First-principles data

crystal; symmetry; functional; remark; result
Cu4AlS4; I-42m; DFT-r2SCAN; -; ρ × λ (worst axis) 22.6 ×10⁻¹⁶ Ω m²
tetragonal Sr3Ti2O5F4; #139; DFT-r2SCAN; -; splitting of the top two valence bands 0.02 eV
tetragonal Sr2Ag3ZnGa4; #115; DFT-r2SCAN; -; "single-crystal elastic constant C11 101 GPa; single-crystal elastic constant C12 26.7 GPa; single-crystal elastic constant C13 52.3 GPa; single-crystal elastic constant C33 92.7 GPa; single-crystal elastic constant C44 26.8 GPa; single-crystal elastic constant C66 18.6 GPa"
triclinic C10H11CdNO8; #2; r²SCAN+rVV10; -; "single-crystal elastic constant C45 6.1 GPa; single-crystal elastic constant C46 -3.9 GPa; single-crystal elastic constant C56 0.9 GPa"
monoclinic LiCrAs2O7; #5; DFT-HSE06; -; max abs(m) in Cr atomic spheres 2.44 μB
triclinic CuRuO3F; #2; DFT-r2SCAN; -; "NN Ru–O separation 1.78 Å; NN Cu–O separation 1.85 Å; NN Cu–F separation 1.98 Å"
tetragonal Rb2NaFeOF5; #107; DFT-HSE06; -; "max abs(m) in Fe atomic spheres 3.10 μB; max abs(m) in O atomic spheres 0.13 μB"
trigonal Rb3Li2PdF9; #164; DFT-r2SCAN; -; "number of 4p electrons per rubidium atom in filled states 6.0; mean energy of the filled rubidium 4p states measured from the valence band edge -7.25 eV; number of 4d electrons per palladium atom in filled states 7.6; mean energy of the filled palladium 4d states measured from the valence band edge -3.63 eV; number of 2p electrons per fluorine atom in filled states 5.7; mean energy of the filled fluorine 2p states measured from the valence band edge -1.96 eV"
orthorhombic FeSeO4; #62; r²SCAN+U; -; "NN Se–O separation 1.64 Å; NN Fe–O separation 2.02 Å"
tetragonal Mg4Pd3Ga; #123; DFT-r2SCAN; -; compression modulus 87 GPa
orthorhombic TaNi2P; #62; DFT-r2SCAN; -; "CIE 1976 lightness 78; a* 0.00; b* value 1; chroma (C*_ab) 1"
tetragonal Ta3Ni4; #139; DFT-r2SCAN; metallic, and in good metals electrons carry most of the heat; "B/G 2.56; longitudinal sound velocity v_L 5.10 km/s; transverse sound velocity 2.59 km/s; v_m 2.90 km/s; T_Debye 361 K; minimum lattice contribution to the thermal conductivity 1.0 W m-1 K-1"